Formula	Case	Functional	Remark	Surface formation energy [J m⁻²]
B19 TiPt	(001) surface, 19.3 Å film	PW91	doubtful: it includes the strain energy of another functional's geometry	1.72